DFT results

With harmonic transition-state theory on r²SCAN+rVV10//rev-vdW-DF2, we obtain for the elementary step Ir(CH₂CHCH₂)₂(CH₂CHCH)* → Ir(CH₂CHCH₂)₂* + CH₂CHCH* on Si-terminated IrSi(011) (b < a < c setting) (remark: the same calculation in rev-vdW-DF2 missed its lab check on barriers) a 200 °C forward rate constant, log10(k/s⁻¹) of 3.2, a 300 °C forward rate constant, log10(k/s⁻¹) of 4.7, a 400 °C forward rate constant, log10(k/s⁻¹) of 5.6 and a log₁₀(k_−1/s⁻¹), reverse step, per site with θ = 1 for each reacting adsorbate, T = 300 °C of -0.7.
Calculations on the gas-phase dissociation SnCl(OH)2 → Sn(OH)2 + Cl with B2GP-PLYP-D3(BJ)//ωB97X-D3(BJ) (remark: not checked against measurements) yield a bond dissociation energy D_0 of 1.71 eV.